With DFT-HSE06, we obtain for interstitial Co in alpha-Al2O3 (R-3c) (charge +2, spin 3/2, about Ci symmetry, nucleus: Al with 6 O at 1.81 to 2.08 Å, 2.84 Å from the atom with the most spin, mean of 2 alike) a quadrupole coupling constant CQ(²⁷Al) of -2.66 MHz, an electric field gradient asymmetry parameter of 0.68 and a Voronoi atomic spin population ρ of -0.001 electrons.
Calculations on a pair made of an O-on-N substitution and a Ti-on-Al substitution in wurtzite AlN (P63mc) (charge 0, spin 1, about Cs symmetry, nucleus: Al with 4 N at 1.85 to 1.92 Å, 2.98 Å from the atom with the most spin, mean of 2 alike) with DD-PBE0 on HSE06 geometries yield a quadrupole coupling constant CQ(²⁷Al) of 1.94 MHz and a Voronoi atomic spin population ρ of 0.013 electrons.